When C₂H₅ surface species on a RuAl(100) slab with aluminum termination is calculated with rev-vdW-DF2, the net Bader charge on the adsorbate is -0.80 e, the work function change on adsorption (one adsorbate per 1.07 nm²) is 0.29 eV and the highest harmonic wavenumber of the adsorbate is 2955 cm-1.
We ran r2SCAN+rVV10 on HCOOH on m-HfO₂(1̄11) bearing 2.3 singly coordinated OH, 2.3 bridging OH and 2.3 molecular H₂O per nm² (adsorbed as the whole molecule, 0.76 per square nanometre) (remark: at best metastable, as a reacted form is lower in r2SCAN+rVV10) and found that its net Bader charge on the adsorbate is -0.05 e and its vacuum level shift on adsorption is -0.21 eV.
We ran r2SCAN+rVV10 on NF3 adsorbed on α-cristobalite SiO2(101) with 4.9 Si-CH3 per nm² (coverage 0.61 per nm², intact) (remark: at best metastable, as a reacted form is lower in r2SCAN+rVV10) and found that its net Bader charge on the adsorbate is -0.02 e and its vacuum level shift on adsorption is 0.06 eV.
We ran rev-vdW-DF2 on CCHCHCO/Rh(211) and found that its net Bader charge on the adsorbate is -0.79 e, its work function change on adsorption (one adsorbate per 1.07 nm²) is -0.22 eV and its highest harmonic wavenumber of the adsorbate is 2992 cm-1.